Task: estimate the PET-OMat-S (machine-learned potential) result for a substitutional Na impurity at the Mo site (Na_Mo) in Cr3Si-type Mo3Si (sublattice concentration 1/24).
Answer: substitutional energy 3.70 eV

Q: What does r2SCAN give for As substituting for Te (site 1 of 3) in a sheet of W2SeTe3 (1 in 18) (remark: doubtful)?
A: The substitutional energy is 0.86 eV.

Task: estimate the N12 result for a substitutional Sc impurity at the Ti site (Sc_Ti) in Zr2TiGa2 in C2/m (sublattice concentration 1/7) (remark: doubtful: it includes the strain energy of another functional's geometry).
Answer: substitutional energy 0.17 eV

Q: What does MACE-MPA-0 (machine-learned potential) give for a substitutional Ga impurity at the Al site (Ga_Al) (site 3 of 3) in FeCo6Al5 in C2/m (sublattice concentration 1/15)?
A: The substitutional energy is 0.60 eV.

Q: What does MACE-MPA-0+D3(BJ) (machine-learned potential) give for a substitutional Pb impurity at the Y site (Pb_Y) (site 2 of 2) in Gd3YO6 in R-3 (sublattice concentration 1/4)?
A: The substitutional energy is 6.73 eV.

Task: estimate the r2SCAN result for a substitutional Zn impurity at the Ag site (Zn_Ag) in Hf3Mn2Ag in P4/mmm (sublattice concentration 1/4).
Answer: substitutional energy -0.23 eV

Task: estimate the MACE-MPA-0 (machine-learned potential) result for Cr substituting for V in V2GaC in P63/mmc (1 in 16).
Answer: substitutional energy 0.67 eV

Task: estimate the PBEsol result for a substitutional Si impurity at the Ge site (Si_Ge) (site 1 of 3) in Ba2MgAu3Ge4 in P-4m2 (sublattice concentration 1/16).
Answer: substitutional energy 0.11 eV

Task: estimate the MS-PBEl result for a substitutional Hf impurity at the W site (Hf_W) in tetragonal WO3 in P4/ncc (sublattice concentration 1/8) (remark: doubtful: it includes the strain energy of another functional's geometry).
Answer: substitutional energy -0.09 eV

Task: estimate the optPBE-vdW result for a substitutional Sb impurity at the Ga site (Sb_Ga) (site 1 of 2) in InGaAlP3 in Pm (sublattice concentration 1/4) (remark: doubtful).
Answer: substitutional energy 2.39 eV

Q: What does LDA give for a substitutional Fe impurity at the In site (Fe_In) (site 4 of 4) in In2BAs3 in P3m1 (sublattice concentration 1/16) (remark: doubtful: it includes the strain energy of another functional's geometry)?
A: The substitutional energy is 0.86 eV.

Task: estimate the HSE06 result for a substitutional Si impurity at the Ge site (Si_Ge) in ZnInGeN3 in P2_1 (sublattice concentration 1/6) (remark: doubtful: it includes the strain energy of another functional's geometry).
Answer: substitutional energy -2.35 eV

Task: estimate the r²SCAN+rVV10 result for a substitutional Cu impurity at the Ni site (Cu_Ni) (site 2 of 3) in Y2Ni4ZnAs3 in C222 (sublattice concentration 1/12) (remark: doubtful: it includes the strain energy of another functional's geometry).
Answer: substitutional energy 0.36 eV

Q: What does OFR2 give for a substitutional I impurity at the Se site (I_Se) (site 2 of 3) in ordered GaTe0.5Se0.375S0.125 in P1 (sublattice concentration 1/6) (remark: doubtful: it includes the strain energy of another functional's geometry)?
A: The substitutional energy is 1.20 eV.

Q: What does TM give for a substitutional Zn impurity at the In site (Zn_In) in InAl4BAs6 in P3m1 (sublattice concentration 1/4) (remark: doubtful: it includes the strain energy of another functional's geometry)?
A: The substitutional energy is -0.18 eV.

Task: estimate the optB88-vdW result for Au substituting for Nb in Nb2GaC MAX phase in P63/mmc (1 in 16) (remark: doubtful: it includes the strain energy of another functional's geometry).
Answer: substitutional energy 3.17 eV

Task: estimate the PBEsol result for a substitutional B impurity at the Al site (B_Al) in ordered In0.25Ga0.5Al0.25Sb in I-42m (sublattice concentration 1/5).
Answer: substitutional energy 1.55 eV

Task: estimate the r2SCAN result for a substitutional Co impurity at the Mn site (Co_Mn) (site 2 of 2) in α-MnMoO4 in C2/m (sublattice concentration 1/4) (remark: not the ground state).
Answer: substitutional energy 1.98 eV

Q: What does r2SCAN give for a substitutional Te impurity at the As site (Te_As) in ordered AlP0.5As0.25Sb0.25 in Amm2 (sublattice concentration 1/6) (remark: doubtful)?
A: The substitutional energy is 1.13 eV.

Q: What does r²SCAN-L give for a substitutional Cd impurity at the Pd site (Cd_Pd) in La4PdAg3 in P4/mmm (sublattice concentration 1/4) (remark: doubtful: it includes the strain energy of another functional's geometry)?
A: The substitutional energy is 0.87 eV.

Q: What does r²SCAN+D3(BJ) give for a substitutional Sb impurity at the Nb site (Sb_Nb) in BaNbO3 in P6_3/mmc (sublattice concentration 1/8)?
A: The substitutional energy is 4.69 eV.

Q: What does r²SCAN+SOC give for a substitutional Zn impurity at the Cd site (Zn_Cd) (site 1 of 2) in CdHg2Te3 in Pm (sublattice concentration 1/4) (remark: doubtful: it includes the strain energy of another functional's geometry)?
A: The substitutional energy is 0.09 eV.

Q: What does HSE06 give for W substituting for Zr in ZrZn3 in Pm-3m (1 in 8)?
A: The substitutional energy is 1.59 eV.

Q: What does LDA give for I substituting for S in SnS2 in Fd-3m (1 in 32) (remark: doubtful)?
A: The substitutional energy is -0.05 eV.

Q: What does PBEsol give for In substituting for Ca in CaScAuSe3 in P21/m (1 in 4)?
A: The substitutional energy is 3.69 eV.

Task: estimate the LDA result for a substitutional Au impurity at the Co site (Au_Co) (16-fold site) in ZrCo5 in F-43m (sublattice concentration 1/20) (remark: doubtful: it includes the strain energy of another functional's geometry).
Answer: substitutional energy -0.55 eV

Task: estimate the r2SCAN result for Se substituting for I (2-fold site) in PtPbBi6I12 in R-3 (1 in 24) (remark: doubtful: it includes the strain energy of another functional's geometry).
Answer: substitutional energy 0.76 eV

Q: What does PET-OMat-S (machine-learned potential) give for a substitutional Ir impurity at the Pt site (Ir_Pt) in Mg2Sc3Pt3 in P6_3/mcm (sublattice concentration 1/12)?
A: The substitutional energy is 0.72 eV.

Task: estimate the LDA result for a substitutional P impurity at the Se site (P_Se) (site 2 of 4) in NbMo3Se8 in P-6m2 (sublattice concentration 1/24) (remark: doubtful: it includes the strain energy of another functional's geometry).
Answer: substitutional energy 1.25 eV

Task: estimate the r2SCAN result for a substitutional Si impurity at the Li site (Si_Li) (4-fold site) in Li2O in Pnma (sublattice concentration 1/32).
Answer: substitutional energy 4.18 eV

Q: What does r2SCAN give for a substitutional B impurity at the N site (B_N) (next to 3 Ta and 2 Y) in YTa2N4 in Cmcm (sublattice concentration 1/24)?
A: The substitutional energy is 3.77 eV.

Task: estimate the HSE06 result for Si substituting for Ge in CuIrGeS4 in Imma (1 in 4).
Answer: substitutional energy -0.94 eV